DFT results

* V₄GaSiC₂ [P6̄m2]: r²SCAN reflectance (450 nm) 49 %, reflectance (550 nm) 46 %, reflectance (633 nm) 48 %, reflectance (650 nm) 49 %
* Zr₂Pd₃Cu₂ [C2/m]: r²SCAN wavelength (dip in reflectance) 550 nm, reflectance (dip in reflectance) 47 %